Simulation summary

| Crystal | Symmetry | Functional | Longitudinal sound velocity v<sub>l</sub> (polycrystalline) [km/s] | v<sub>t</sub> (polycrystal) [km/s] | Elastic Debye temperature θ<sub>D</sub> [K] |
|---|---|---|---|---|---|
| V6Cu3Ag | Amm2 | GGA-PBEsol | 5.889 | 2.895 | 412.9 |